Computed values

Within r2SCAN+rVV10, BiCs3Br6 [No. 14] is found to have a volume of 42.7 Å³ per atom. Experimentally, Se (amorphous, vitreous) has a formation enthalpy of 5 kJ/mol (298 K). Se [No. 61] was studied in rev-vdW-DF2, where its energy of formation equals 0.14 eV per atom. Within DFT (r2SCAN), Sr2BaBr5Cl [No. 6] is found to have a volume of 30.6 Å³ per atom. When CrCl2 (Pnnm) is measured, the formation enthalpy is -395 kJ/mol (298 K). CrCl2 [No. 136] was studied in r2SCAN+rVV10, where its energy of formation equals -1.44 eV per atom. B2 CuSc was studied in DFT (r2SCAN), where its share of sunlight that a flat surface absorbs equals 40 %, its plasmonic quality −ε1/ε2 at 555 nm equals 0.13, its reflectance at 555 nm equals 38 %, its transmittance of daylight through a film 10 nm thick equals 54 %, its contrast of the reflectance between polarisations at 555 nm equals 0 points and its ratio of the second-greatest to the greatest of the three principal plasma energies equals 1. Within DFT (r2SCAN), ZnZr2H2 [No. 139] is found to have a volume of 12.9 Å³ per atom. LiIn3Bi [P4mm] (wavelength: 532, thickness: 10) was studied in r2SCAN+rVV10, where its least plasma energy over polarisations equals 2.90 eV, its ratio of the second-greatest to the greatest of the three principal plasma energies equals 1, its reflectance at 532 nm equals 88 %, its plasmonic quality −ε1/ε2 at 532 nm equals 3.07, its lightness L* equals 95 and its redness a* equals 0.00. SrBaNH [No. 186] was studied in r2SCAN+rVV10, where its energy of formation equals -0.77 eV per atom. In3AsSe3 [R3m] (start: r²SCAN) was studied in G0W0@r2SCAN, where its least direct gap by G0W0 from r2SCAN equals 1.61 eV and its excess of the least direct gap over the band gap by G0W0 from r2SCAN equals 0.03 eV. Experiment gives MgTe (phase not stated) a band gap of 3.49 eV. MgTe [Fm-3m] was studied in r2SCAN+rVV10, where its computed band gap equals 0.98 eV. Bi2Cd2LiCs [No. 164] was studied in hybrid DFT (HSE06), where its computed band gap equals 0.00 eV. Nb2AgLiO6 [No. 146] was studied in r2SCAN+rVV10, where its density equals 5.73 g/cm³ and its cohesive energy equals 5.99 eV/atom. Within DFT (r2SCAN), BeSc2LiC4 [No. 71] is found to have a highest vibration at Γ, without the longitudinal shift of 1425 cm⁻¹, a lowest optical vibration of 207 cm⁻¹ and a root-mean-square frequency of the vibrations of 533 cm⁻¹. Ti2CN [No. 123] was studied in DFT (r2SCAN), where its density equals 5.17 g/cm³, its energy above competing phases equals 0 meV/atom, its cohesive energy equals 6.94 eV/atom and its states at Fermi level equals 0.31 per eV per atom. Within DFT (r2SCAN), RbYMo2O8 [Pbcn] is found to have an energy of formation of -2.64 eV per atom. As measured, CrNa2O4 (Cmcm) has a density of 2.723 g/cm³ (given as specific gravity) and a cohesive energy of 2950.1 kJ/mol (enthalpy of atomisation at 298 K). Within DFT (r2SCAN), CrNa2O4 [No. 148] is found to have a density of 2.58 g/cm³, an energy above competing phases of 28 meV/atom and a cohesive energy of 4.46 eV/atom. PdSr2LiH6 [No. 123] was studied in DFT (r2SCAN), where its phonon-limited resistivity at 300 K along the best direction in r2SCAN equals 44.06 μΩ cm, its ratio of the highest to the lowest resistivity by direction in r2SCAN equals 2.35, its phonon-limited resistivity at 77 K by Ziman's formula in r2SCAN equals 4.99 μΩ cm, its rise of the phonon-limited resistivity with temperature at 300 K equals 0.556 % per K, its Drude lifetime of the electrons at 300 K in r2SCAN equals 8.8 fs and its plasma energy in r2SCAN equals 3.20 eV. Within rev-vdW-DF2, SbF3 [No. 62] is found to have a net moment of 0.00 μB per atom. Within DFT (r2SCAN), NbO5P [No. 9] is found to have an energy of formation of -2.68 eV per atom. Al2GaLi3O6 [No. 33] was studied in hybrid DFT (HSE06), where its computed band gap equals 6.32 eV. Al5PdNiLa [No. 44] was studied in DFT (PBEsol), where its density equals 5.19 g/cm³ and its states at Fermi level equals 0.33 per eV per atom. PdCs2Br6 [No. 164] (element: Br) was studied in r2SCAN+rVV10, where its field gradient Vzz at Br equals 56.60 10²¹ V/m², its asymmetry η of the gradient at Br equals 0.08, its quadrupole coupling of ⁷⁹Br equals 422.5 MHz and its quadrupole resonance frequency of ⁷⁹Br equals 211.5 MHz. PtW [No. 51] was studied in DFT (r2SCAN), where its energy of formation equals -0.24 eV per atom. Within DFT (r2SCAN), LiP2 [No. 12] is found to have an energy of formation of -0.40 eV per atom.